First-principles data

glassy SiO2–Al2O3–B2O3 (75 mol% SiO2, 16.9 mol% Al2O3, 8.1 mol% B2O3) by r²SCAN+rVV10 (remark: a learned potential made the glass) → dens. 2.33 g/cm³
amorphous Zr87Y13 oxide by r²SCAN+rVV10 (remark: a learned potential made the glass) → dens. 5.59 g/cm³